Relaxed structures from a DFT study of SiH2Cl adsorbed on Si-terminated tetragonal WSi2(112) precovered with 9.6 CO per nm²

They can include metastable forms and reference structures, such as a clean host or a free molecule. Learned potentials proposed many of the starting structures, and made any amorphous part.

A slab (C12ClH2O12Si61W24), relaxed in rev-vdW-DF2 with the first 48 atoms held:
112
Lattice="12.8777 0 0 -3.2607 9.6582 0 0 0 25" pbc="T T F"
Si 3.079 3.092 6
Si 9.518 3.092 6
Si -0.154 6.311 6
Si 6.285 6.311 6
Si 3.051 9.531 6
Si 9.49 9.531 6
Si 5.51 2.3 6.67
Si 11.949 2.3 6.67
Si 2.276 5.519 6.67
Si 8.715 5.519 6.67
Si -0.957 8.739 6.67
Si 5.482 8.739 6.67
W 1.479 1.485 7.322
W 7.918 1.485 7.322
W 4.685 4.705 7.322
W 11.124 4.705 7.322
W 1.451 7.924 7.322
W 7.89 7.924 7.322
Si 3.887 0.671 7.973
Si 10.326 0.671 7.973
Si 0.654 3.89 7.973
Si 7.093 3.89 7.973
Si 3.86 7.109 7.973
Si 10.299 7.109 7.973
Si 3.085 3.098 8.643
Si 9.524 3.098 8.643
Si -0.148 6.317 8.643
Si 6.29 6.317 8.643
Si 3.057 9.537 8.643
Si 9.496 9.537 8.643
W 5.493 2.283 9.294
W 11.932 2.283 9.294
W 2.26 5.503 9.294
W 8.699 5.503 9.294
W -0.973 8.722 9.294
W 5.465 8.722 9.294
Si 1.462 1.468 9.946
Si 7.901 1.468 9.946
Si 4.668 4.688 9.946
Si 11.107 4.688 9.946
Si 1.435 7.907 9.946
Si 7.874 7.907 9.946
Si 3.893 0.676 10.616
Si 10.332 0.676 10.616
Si 0.66 3.896 10.616
Si 7.099 3.896 10.616
Si 3.866 7.115 10.616
Si 10.304 7.115 10.616
W 3.091 3.144 11.289
W 9.501 3.053 11.344
W -0.179 6.285 11.323
W 6.301 6.302 11.311
W 3.068 9.516 11.316
W 9.489 9.552 11.263
Si 8.786 5.439 11.826
Si 5.481 2.278 11.942
Si 2.237 5.532 11.886
Si 5.445 8.736 11.941
Si 11.979 2.248 11.957
Si -1.032 8.746 12.067
Si 7.89 8.085 12.391
Si 4.654 4.76 12.561
Si 7.917 1.442 12.732
Si 11.093 4.695 12.717
Si 1.408 7.974 12.672
Si 1.362 1.324 13.01
W 3.956 0.713 13.191
W 10.206 7.048 13.236
W 0.573 3.968 13.315
W 3.898 7.162 13.303
W 10.393 0.669 13.368
W 7.029 3.897 13.412
Si 2.876 3.212 13.783
Si 7.71 6.26 13.839
Si 9.463 3.139 13.887
Si -0.154 6.533 13.89
Si 2.999 9.562 13.906
Si 9.261 9.073 14.333
Si 2.245 5.628 14.491
Si 6.096 7.946 14.456
Si 5.531 2.322 14.59
Si 12.032 2.275 14.675
C 0.906 0.634 14.939
Si 5.134 5.481 14.882
C 3.77 2.165 15.009
C 9.637 0.729 15.225
C 10.257 6.522 15.169
C 3.405 7.709 15.18
C 0.365 4.236 15.31
Si 2.704 0.19 15.407
C 7.5 3.942 15.377
C 10.66 3.236 15.598
C 6.379 1.058 15.705
O 0.238 1.585 15.771
C 3.475 4.94 15.918
C 5.995 6.94 16.149
O 3.213 1.668 16.171
C 8.615 8.715 16.19
O 9.281 0.795 16.334
O 10.244 6.286 16.309
O 3.196 7.835 16.331
O 7.695 3.988 16.52
O 0.3 4.435 16.459
O 10.38 3.56 16.701
O 6.602 0.752 16.818
O 3.33 4.485 17.008
H -0.064 6.963 16.98
O 6.248 6.9 17.302
Si -0.105 8.423 17.256
O 8.323 8.852 17.281
H 1.194 8.888 17.81
Cl -1.585 8.813 18.648

A slab (C12ClH2O12Si61W24), relaxed in rev-vdW-DF2 with the first 48 atoms held:
112
Lattice="12.8777 0 0 -3.2607 9.6582 0 0 0 25" pbc="T T F"
Si 3.079 3.092 6
Si 9.518 3.092 6
Si -0.154 6.311 6
Si 6.285 6.311 6
Si 3.051 9.531 6
Si 9.49 9.531 6
Si 5.51 2.3 6.67
Si 11.949 2.3 6.67
Si 2.276 5.519 6.67
Si 8.715 5.519 6.67
Si -0.957 8.739 6.67
Si 5.482 8.739 6.67
W 1.479 1.485 7.322
W 7.918 1.485 7.322
W 4.685 4.705 7.322
W 11.124 4.705 7.322
W 1.451 7.924 7.322
W 7.89 7.924 7.322
Si 3.887 0.671 7.973
Si 10.326 0.671 7.973
Si 0.654 3.89 7.973
Si 7.093 3.89 7.973
Si 3.86 7.109 7.973
Si 10.299 7.109 7.973
Si 3.085 3.098 8.643
Si 9.524 3.098 8.643
Si -0.148 6.317 8.643
Si 6.29 6.317 8.643
Si 3.057 9.537 8.643
Si 9.496 9.537 8.643
W 5.493 2.283 9.294
W 11.932 2.283 9.294
W 2.26 5.503 9.294
W 8.699 5.503 9.294
W -0.973 8.722 9.294
W 5.465 8.722 9.294
Si 1.462 1.468 9.946
Si 7.901 1.468 9.946
Si 4.668 4.688 9.946
Si 11.107 4.688 9.946
Si 1.435 7.907 9.946
Si 7.874 7.907 9.946
Si 3.893 0.676 10.616
Si 10.332 0.676 10.616
Si 0.66 3.896 10.616
Si 7.099 3.896 10.616
Si 3.866 7.115 10.616
Si 10.304 7.115 10.616
W 9.496 9.52 11.246
W 3.076 3.12 11.321
W 9.49 3.062 11.312
W -0.181 6.288 11.311
W 6.306 6.309 11.307
W 3.056 9.527 11.284
Si 8.78 5.452 11.811
Si 5.474 2.271 11.869
Si 11.969 2.26 11.919
Si 5.444 8.736 11.923
Si 2.237 5.556 11.98
Si -0.969 8.727 11.976
Si 7.897 8.117 12.44
Si 11.063 4.643 12.57
Si 4.701 4.762 12.597
Si 7.902 1.441 12.695
Si 1.31 1.35 12.938
Si 1.399 7.855 12.906
W 10.351 0.729 13.301
W 0.668 3.872 13.341
W 10.238 7.121 13.286
W 3.804 0.755 13.351
W 7.089 3.877 13.387
W 3.982 7.172 13.368
Si 3.136 3.203 13.827
Si 7.717 6.247 13.799
Si 2.981 9.611 13.818
Si 9.521 3.155 13.851
Si -0.462 6.018 13.856
Si 9.479 9.434 14.169
Si 6.211 8.012 14.447
Si 5.574 2.201 14.496
Si 12.055 2.204 14.638
C 0.649 7.224 14.652
Si 2.512 5.638 14.81
Si -0.767 8.486 14.827
Si 5.358 5.486 14.9
C 9.525 0.831 15.135
C 3.067 1.075 15.189
C 9.746 6.829 15.212
C 3.764 7.971 15.221
C 7.647 3.861 15.321
C 0.814 3.87 15.363
C 10.824 3.455 15.457
O 1.48 6.707 15.645
C 12.507 0.74 15.902
C 3.838 4.834 16.006
C 6.237 6.96 16.122
O 9.077 0.947 16.208
O 2.653 1.464 16.227
C 5.821 1.826 16.301
O 9.458 6.746 16.34
O 10.681 4.087 16.447
O 3.721 8.282 16.355
O 0.821 3.857 16.53
O 7.881 3.914 16.462
O 12.377 0.576 17.072
O 3.799 4.334 17.099
O 6.61 6.948 17.242
Si -0.915 8.143 17.207
H -0.903 6.655 17.286
O 5.898 1.703 17.436
H -2.048 8.761 17.928
Cl 0.857 8.819 18.016

A slab (C12O12Si60W24), relaxed in rev-vdW-DF2 with the first 48 atoms held:
108
Lattice="12.8777 0 0 -3.2607 9.6582 0 0 0 25" pbc="T T F"
Si 3.079 3.092 6
Si 9.518 3.092 6
Si -0.154 6.311 6
Si 6.285 6.311 6
Si 3.051 9.531 6
Si 9.49 9.531 6
Si 5.51 2.3 6.67
Si 11.949 2.3 6.67
Si 2.276 5.519 6.67
Si 8.715 5.519 6.67
Si -0.957 8.739 6.67
Si 5.482 8.739 6.67
W 1.479 1.485 7.322
W 7.918 1.485 7.322
W 4.685 4.705 7.322
W 11.124 4.705 7.322
W 1.451 7.924 7.322
W 7.89 7.924 7.322
Si 3.887 0.671 7.973
Si 10.326 0.671 7.973
Si 0.654 3.89 7.973
Si 7.093 3.89 7.973
Si 3.86 7.109 7.973
Si 10.299 7.109 7.973
Si 3.085 3.098 8.643
Si 9.524 3.098 8.643
Si -0.148 6.317 8.643
Si 6.29 6.317 8.643
Si 3.057 9.537 8.643
Si 9.496 9.537 8.643
W 5.493 2.283 9.294
W 11.932 2.283 9.294
W 2.26 5.503 9.294
W 8.699 5.503 9.294
W -0.973 8.722 9.294
W 5.465 8.722 9.294
Si 1.462 1.468 9.946
Si 7.901 1.468 9.946
Si 4.668 4.688 9.946
Si 11.107 4.688 9.946
Si 1.435 7.907 9.946
Si 7.874 7.907 9.946
Si 3.893 0.676 10.616
Si 10.332 0.676 10.616
Si 0.66 3.896 10.616
Si 7.099 3.896 10.616
Si 3.866 7.115 10.616
Si 10.304 7.115 10.616
W 3.079 3.138 11.314
W 9.504 3.059 11.341
W -0.174 6.27 11.324
W 6.299 6.305 11.321
W 3.069 9.51 11.285
W 9.49 9.557 11.272
Si 8.79 5.442 11.834
Si 5.468 2.291 11.931
Si 2.23 5.531 11.899
Si 5.451 8.731 11.931
Si 11.968 2.261 11.957
Si -1.028 8.725 12.031
Si 7.881 8.089 12.392
Si 4.659 4.76 12.591
Si 7.92 1.461 12.689
Si 11.117 4.702 12.737
Si 1.429 7.943 12.698
Si 1.425 1.389 12.913
W 3.947 0.65 13.132
W 10.201 7.059 13.229
W 0.619 3.931 13.344
W 10.369 0.694 13.351
W 7.021 3.9 13.441
W 3.902 7.215 13.363
Si 3.006 3.264 13.85
Si 3.056 9.614 13.793
Si 9.473 3.188 13.887
Si 7.738 6.269 13.857
Si -0.145 6.517 13.899
Si 9.228 9.098 14.291
Si 2.438 5.501 14.534
Si 6.128 7.977 14.502
Si 5.716 2.091 14.61
Si 12.029 2.257 14.688
Si 5.227 5.536 14.886
C 3.897 2.068 14.95
C 0.798 0.575 15.123
C 9.379 0.824 15.081
Si 2.614 0.31 15.171
C 10.38 6.657 15.189
C 3.34 7.805 15.2
C 0.403 4.274 15.33
C 7.544 4.022 15.379
C 10.666 3.248 15.601
O 0.176 1.569 15.867
C 3.651 4.913 15.957
O 8.822 0.904 16.113
O 3.265 1.538 16.13
C 8.39 8.655 16.096
C 5.972 6.992 16.198
O 10.443 6.49 16.34
O 3.046 8.062 16.309
C 6.134 1.699 16.509
O 7.777 4.16 16.513
O 0.31 4.479 16.476
O 10.396 3.597 16.699
O 3.572 4.369 17.018
O 8.201 8.919 17.195
O 6.116 6.973 17.37
O 6.059 1.421 17.606
